At the transition-state theory on optB88-vdW//r²SCAN+rVV10 level, the reaction RuO4 → RuO3* + O* at a full inhibitor layer of 1-octanethiol (bound by OctSH → C8H17S* + ½ H2; 5.6 per nm²), less one molecule per cell, on TiN(100) (clean surface) (1.78 nm² supercell, gas pressure 10 Pa) (remark: not checked against measurements; from a constrained structure, not a true saddle; the reference layer relaxed to a lower form; with estimated vibrations) shows an Arrhenius activation energy Ea with the adsorbed state as initial state, T = 250 °C of 1.13 eV, a log10 of the first-order rate constant for reaction of the adsorbed species, in s⁻¹, at 250 °C of 2.3, a log10(k_rev/s⁻¹) at 250 °C of 8.9 and a log₁₀ of the forward reaction rate per surface site (s⁻¹) at 250 °C, back reaction ignored of 2.3.